DFT results

DFT (r2SCAN) gives antiperovskite InTi₃C (space group Pm-3m, #221) a bulk modulus B0 of 157 GPa.

DFT (r2SCAN) gives MnBrF (space group Pmmn, #59) a bulk modulus B0 of 19 GPa.

DFT (r2SCAN) predicts that Ag5B3 (space group I4/mcm) has a bulk modulus B0 of 123 GPa.

DFT (r2SCAN) predicts that ordered MgTe₀.₂₅Se₀.₇₅ (space group Pmn2₁, #31) has a bulk modulus B0 of 46 GPa.

DFT (r2SCAN) predicts that RhZr (space group Cmcm, #63) has a bulk modulus B0 of 173 GPa.

r²SCAN+U gives rutile-type MnF₂ a bulk modulus B0 of 94 GPa. In experiments on MnF2 (P42/mnm), the bulk modulus is 85 GPa (rutile, 298 K, pressure derivative fixed at 4.2, high-pressure X-ray diffraction).

DFT (r2SCAN) predicts that wurtzite LiCl has a bulk modulus B0 of 26 GPa. Experimentally, LiCl (Fm-3m) has a bulk modulus of 29.9 GPa (ultrasonic).

DFT (r2SCAN) predicts that LiNbO3-type ZnTiO3 (space group R3c) has a bulk modulus B0 of 195 GPa.

r²SCAN+rVV10 gives Ga₂CaTe₄ (space group Cccm, #66) a bulk modulus B0 of 31 GPa.

r²SCAN+rVV10 gives Al₃BaSi (space group I4mm, #107) a bulk modulus B0 of 60 GPa.

DFT (r2SCAN) gives trirutile Ta₂FeO₆ a bulk modulus B0 of 206 GPa.

DFT (r2SCAN) gives Cu₇Ge (space group Fm-3m, #225) a bulk modulus B0 of 154 GPa.

DFT (r2SCAN) predicts that Mg₄TeSe₂S (space group P-4m2, #115) has a bulk modulus B0 of 48 GPa.

DFT (r2SCAN) gives VMg₂N₃ (space group Cmc2₁, #36) a bulk modulus B0 of 136 GPa.

r²SCAN+rVV10 predicts that InZr₂Sc (space group P4/mmm, #123) has a bulk modulus B0 of 87 GPa.

r²SCAN+D4 gives MoSeS (space group P-3m1) a bulk modulus B0 of 49 GPa.